* CdBe3Se4 (Pmn21), (110) surface: r2SCAN meta-GGA surface energy σ 0.38 J m⁻²
* tetragonal Zn2Pd4As (P4/mmm): r2SCAN meta-GGA formation energy from the elements -0.45 eV atom⁻¹
* NaLi2Y2Zr4N8 (P3m1): DFT (PBEsol) formation energy from the elements -1.52 eV atom⁻¹
* AgCuO2 (I41/a): r2SCAN+U calculated minimum direct energy gap 0.40 eV
* trigonal Zn2RbSb2 (P-3m1), (01-11)-oriented surface: r2SCAN meta-GGA work function 3.93 eV
* trigonal Bi2TeSe2 (P-3m1): r2SCAN meta-GGA bulk modulus 23 GPa
* orthorhombic Ga4In2Li (Fmmm), (110)-oriented surface: r2SCAN meta-GGA work function 4.10 eV
* pyrite-type ZnSe2 (Pa-3): r2SCAN meta-GGA atomic volume 20.9 Å^3/atom